Simulation summary

TaI5 adsorbed on Al-terminated Al3Ta(110) was studied in r2SCAN+rVV10//rev-vdW-DF2 (remark: the same calculation in rev-vdW-DF2 missed its lab check on binding energies; some starts fell apart, so it may be short-lived), where its Gibbs adsorption energy within the harmonic approximation at 200 °C and 10 Pa equals -1.46 eV, its Gibbs adsorption energy within the harmonic approximation at 300 °C and 10 Pa equals -1.18 eV and its Gibbs adsorption energy within the harmonic approximation at 400 °C and 10 Pa equals -0.90 eV. Within r2SCAN ΔSCF on r2SCAN+rVV10 geometries, a Hf atom (bonded to 4 Br, and to 2 N of the surface) of intact adsorbed HfBr4 on amorphous Si3N4 surface with 4.3 NH2 and 4.3 NH groups per nm² (areal coverage of 0.86 per square nanometer) (remark: its lab check passed, but had no case like this; one small patch, and a learned potential made the glass; the surface is metastable, as it has a lower form; its calibration, in a metal, may not carry over; at best metastable, as a reacted form is lower; less sure, as electrons probably drifted into a level that the hole pulls down; less sure for a transition metal in a compound) is found to have a Hf 4f7/2 binding energy (referenced to the vacuum level of the adsorbate-free surface, calibrated to one measured line) of 21.10 eV. Within scalar-relativistic MP2, the Be–Mo pair (neutral atoms, isolated) (lowest electronic state found, classical scattering, repulsive part of the potential, vs. center-of-mass energy) (remark: not checked against measurements) is found to have a momentum-transfer cross section at 100 eV of 2.20 Å², a momentum-transfer cross section at 300 eV of 1.20 Å², a momentum-transfer cross section at 1000 eV of 0.531 Å² and a momentum-transfer cross section at 3000 eV of 0.216 Å². Within LAK on r2SCAN geometries, an O atom (bonded to 1 Ga and 2 Zn; 2.95 Å from the defect) at an O vacancy (charge 0; the missing O was bonded to 1 Ga and 3 Zn; nearest metals Ga at 1.6 Å, Zn at 1.6 Å, Zn at 1.9 Å, Zn at 2.5 Å and Zn at 3.3 Å) in amorphous mixed oxide of indium, gallium and zinc in the atomic proportions 1:3:6 (remark: such values missed their lab check; a learned potential made the glass) is found to have a nuclear quadrupole coupling constant C_Q of ¹⁷O of 3.63 MHz. An In atom (neighbours O at 2.06, 2.07, 2.15, 2.21 and 2.38 Å; nearest metal In at 3.19 Å; 2.61 Å from the defect) at an O vacancy (charge +2; the missing O was bonded to 3 In and 1 Ga; nearest metals Ga at 2.1 Å, In at 2.2 Å, In at 2.6 Å, In at 2.6 Å and Ga at 3.3 Å) in amorphous In-Ga-O with In:Ga = 2:1 was studied in LAK on r2SCAN geometries (remark: such values missed their lab check, which had only other elements; a learned potential made the glass), where its ¹¹⁵In quadrupolar coupling constant C_Q equals 361 MHz and its quadrupole asymmetry parameter η equals 0.31. The etch step (*O)2Si(OH)2 + HCl(g) → (*O)SiCl(OH)2 + *OH (HCl breaking the Si-O back bond) on amorphous SiO2 with a surface OH concentration of 4.1 × 10¹⁴ cm⁻² (1.45 nm² cell, Si site starting with 1.60, 1.63, 1.64 and 1.64 Å bonds to O) was studied in transition-state theory on RPBE//r2SCAN+rVV10 (remark: r2SCAN+rVV10 missed its lab check on barriers; one patch of a glass that a learned potential made; one site of one small amorphous model; the surface is metastable, as it has a lower form), where its log10 of the rate per empty site in s⁻¹ for gas-phase reactant at 1 Torr crossing the barrier at 25 °C equals -24.5, its log10 of the rate per empty site in s⁻¹ for gas-phase reactant at 1 Torr crossing the barrier at 250 °C equals -13.0 and its log10 of the rate per empty site in s⁻¹ for gas-phase reactant at 1 Torr crossing the barrier at 600 °C equals -6.8. Within PBEsol, O on N's site in a stack of orthorhombic Hf0.5Zr0.5O2 between TiN(111) electrodes (1.2 Å inside the electrode from interface 1, at a site bonded to 6 Ti, 6.3×10¹³ per cm²) (remark: one site in one model; not checked against measurements) is found to have an E_f(E_F,electrode) relative to molecular O2 and molecular N2 of -1.17 eV. the gas-phase reaction SiCl3(CH2CH2CH3) + Si(O)(OSiH3)3 → SiCl3(CHCH2CH3) + Si(OH)(OSiH3)3 (second reactant: a molecular model of a non-bridging oxygen, which is an Si-O radical; surface modeled: silica) was studied in transition-state theory with Eckart tunneling on ωB97M-V//ωB97X-D3(BJ) (remark: not checked against measurements; overstated, as the saddle lies below the reactants), where its log10 of the per-collision reaction probability at 100 °C in the high-pressure limit equals -5.3, its log10 of the per-collision reaction probability at 200 °C in the high-pressure limit equals -5.9, its log10 of the per-collision reaction probability at 300 °C in the high-pressure limit equals -6.3 and its log10 of the per-collision reaction probability at 400 °C in the high-pressure limit equals -6.5.